Computed values

| Formula | Space group | Theory | Remark | Atomic volume [Å³/atom] |
|---|---|---|---|---|
| trigonal Ge₇C | P3m1 | SevenNet-0 (machine-learned potential) | doubtful: it relaxed to a cell whose proportions differ from the given one's by over 8% | 20.1 |